First-principles data

When Ca on Ga's site next to Li on Ga's site in wurtzite GaN in P63mc (charge -2, spin 1/2, about Cs symmetry, nucleus: Ga with 4 N at 1.90 to 1.96 Å, 1.9 Å from the atom with the most spin, mean of 2 alike) is calculated with DD-PBE0 on HSE06 geometries, the CQ(⁶⁹Ga) is -10.3 MHz and the net spin within the atom's Voronoi cell is -0.004 electrons.